First-principles data

ordered In0.125Ga0.875As (F-43m), Mg interstitial
functional: a hydrogen-like model (on r2SCAN's band mass)
remark: a hydrogen-like estimate
donor transition level below the conduction band minimum: 0.00 eV
depth of the defect's deepest level from the nearer band edge: 0.02 eV

Sc2Se2S (C2/m), Zn interstitial
functional: a hydrogen-like model (on r2SCAN's band mass)
remark: a hydrogen-like estimate
donor transition level below the conduction band minimum: 0.01 eV
depth of the defect's deepest level from the nearer band edge: 0.05 eV

In2SnS (I-42d), interstitial Ar
functional: a hydrogen-like model (on r2SCAN+rVV10's band mass)
remark: a hydrogen-like estimate
donor transition level below the conduction band minimum: 0.00 eV
depth of the defect's deepest level from the nearer band edge: 0.01 eV

beta-GeS2 (P21/c), Fe on Ge's site
functional: r2SCAN+rVV10, against HSE06's band edges
donor transition level below the conduction band minimum: 3.33 eV
acceptor ionisation energy (E_A − E_V): 1.34 eV
depth of the defect's deepest level from the nearer band edge: 1.34 eV

Cu2GaAlS4 (I-4), Fe interstitial
functional: r2SCAN, against HSE06's band edges
donor transition level below the conduction band minimum: 1.04 eV
depth of the defect's deepest level from the nearer band edge: 1.04 eV

AgHg2BS4 (Pmn2_1), Na replacing Hg
functional: r2SCAN, against HSE06's band edges
donor transition level below the conduction band minimum: 1.20 eV
depth of the defect's deepest level from the nearer band edge: 0.44 eV
dopant acceptor ionization energy E_A − E_V: 0.44 eV

rock-salt BaO (Fm-3m), La on Ba's site
functional: a hydrogen-like model (on r2SCAN's band mass)
remark: a hydrogen-like estimate
donor transition level below the conduction band minimum: 0.00 eV
depth of the defect's deepest level from the nearer band edge: 0.00 eV

K2NiF4-type calcium orthosilicate, N interstitial
functional: r2SCAN, against HSE06's band edges
donor transition level below the conduction band minimum: 4.64 eV
acceptor ionisation energy (E_A − E_V): 3.01 eV
depth of the defect's deepest level from the nearer band edge: 3.01 eV

Ag2HgSnTeS3 (Cm), Cu interstitial
functional: a hydrogen-like model (on r2SCAN+rVV10's band mass)
remark: a hydrogen-like estimate
donor transition level below the conduction band minimum: 0.01 eV
depth of the defect's deepest level from the nearer band edge: 0.01 eV

Sc3Ga5O12 (Ia-3d), Pd replacing Sc
functional: r2SCAN, against HSE06's band edges
donor transition level below the conduction band minimum: 3.73 eV
acceptor ionisation energy (E_A − E_V): 2.22 eV
depth of the defect's deepest level from the nearer band edge: 2.22 eV

ordered Ge0.5Si0.5S2 (I-4), Fe replacing Ge
functional: r2SCAN, against HSE06's band edges
donor transition level below the conduction band minimum: 3.08 eV
acceptor ionisation energy (E_A − E_V): 1.26 eV
depth of the defect's deepest level from the nearer band edge: 1.26 eV

galena (lead sulphide), Cl interstitial
functional: r2SCAN+rVV10, against HSE06's band edges
donor transition level below the conduction band minimum: 0.33 eV
acceptor ionisation energy (E_A − E_V): 0.48 eV
depth of the defect's deepest level from the nearer band edge: 0.33 eV